First-principles data

Within r²SCAN, RbThS₂ (R3̄m, No. 166) is found to have a crystal density of 5.52 g/cc, an E_hull (compound itself excluded from the hull) of 69 meV atom⁻¹, an atomization energy per atom of 5.06 eV/atom and an electronic density of states at the Fermi level N(E_F) of 0.75 per eV per atom.
A (130)-oriented surface of Ag₂GeTe₃ (Cc, No. 9) was studied in r²SCAN+rVV10, where its surface formation energy equals 0.43 J m-2.
Within r²SCAN+rVV10, KNaMgSnSe₄ (C2/c, No. 15) is found to have an elongation of the Wulff polyhedron of 1.13, a Wulff shape flatness of 1.4, a fractional area of the dominant set of symmetry-equivalent faces on the Wulff polyhedron of 28 %, an area-averaged γ of the equilibrium crystal shape (ECS) of 0.36 J m-2, a formation energy of a 5 nm nanoparticle of -0.997 eV/atom and a particle sphericity from the Wulff construction of 0.90.
Within r²SCAN0, Ba24BeHf5O36 (P-1) is found to have a theoretical bandgap of 2.92 eV.
Within r²SCAN, a (101)-oriented surface of CsRuIr₂As₃ (P2₁/m, No. 11) is found to have an E_vac − E_F of 3.53 eV.
Within r²SCAN, Th₂TaVN₆ (P2₁/c, No. 14) is found to have a shear modulus of elasticity of 128 GPa and a Young's modulus of elasticity of 328 GPa.
Within r²SCAN+rVV10, CdTe (P6₄22, No. 181) is found to have an incompressibility of 48 GPa. Experimentally, CdTe (zincblende, F-43m) has a bulk modulus of 42.4 GPa.
KNiO₂ (I4̄2d, No. 122) was studied in r²SCAN+U, where its shear modulus of elasticity equals 26 GPa and its Young's modulus of elasticity equals 69 GPa.
Cu₆RhO₈ (P1̄, No. 2) was studied in r²SCAN, where its formation energy equals -0.73 eV/atom.
AlCrF₆ (R3̄, No. 148) was studied in r²SCAN, where its shear modulus of elasticity equals 56 GPa and its Young's modulus of elasticity equals 117 GPa.
Within r²SCAN, La₃BiO₃ (C2/m, No. 12) (elements: metals) is found to have a lowest formation energy of an A_B + B_A antisite defect pair of 5.78 eV.
Within HSE06, AgCu₂TaTe₄ (P4̄2m, No. 111) is found to have a theoretical direct gap E_g^dir of 2.25 eV and a theoretical SOC-corrected band gap of 1.54 eV.
Within r²SCAN, a (010)-oriented surface of Ni₅Ge₃ (C2/c, No. 15) (NM calculation) is found to have a surface formation energy of 1.63 J m-2.
Within RPBE, LuRhAl (Pnma, No. 62) (remark: −0.86 eV on another face) is found to have an energy of nitrogen adsorption with the revised Perdew–Burke–Ernzerhof (RPBE) functional of -1.16 eV.
YB₃C₃ (Pm3̄n, No. 223) was studied in HSE06, where its theoretical direct gap E_g^dir equals 2.27 eV and its theoretical SOC-corrected band gap equals 1.01 eV.
Within r²SCAN, Mg₁₇Hg₁₂ (I4̄3m, No. 217) is found to have a cell volume per atom of 21.2 Å³ per atom.
A (101)-oriented surface of LaNbO₃ (Pnma, No. 62) was studied in r²SCAN, where its E_vac − E_F equals 2.62 eV.
Within r²SCAN, LaNi₄Cd (F4̄3m, No. 216) is found to have a cell volume per atom of 15.1 Å³ per atom.
Within HSE06, PbMg₂O₄ (P4₁22, No. 91) is found to have a theoretical bandgap of 2.93 eV.
HfV₂O₆ (C2/m, No. 12) was studied in HSE06, where its theoretical direct gap E_g^dir equals 3.01 eV, its crystal density equals 5.09 g/cc and its E_hull (compound itself excluded from the hull) equals 19 meV atom⁻¹.
A (110)-oriented surface of MgSi₂O₅ (Ima2, No. 46) was studied in r²SCAN (remark: may be polar), where its surface formation energy equals 1.53 J m-2.
Within HSE06, B₃AsO₆ (C2, No. 5) is found to have a theoretical direct gap E_g^dir of 6.49 eV.
Within r²SCAN, Fe15Pd44C (P4/m) is found to have a maximum local magnetic moment of 3.57 Bohr magnetons, a J_s of 0.90 T, an absolute DOS spin polarization at E_F of 42 % and an E(lowest non-FM order) − E(FM) of 19 meV per magnetic atom.
Within r²SCAN, Hf2N2Te (P63/mmc) is found to have a crystal density of 10.43 g/cc, an atomization energy per atom of 6.55 eV/atom and an electronic density of states at the Fermi level N(E_F) of 0.071 per eV per atom.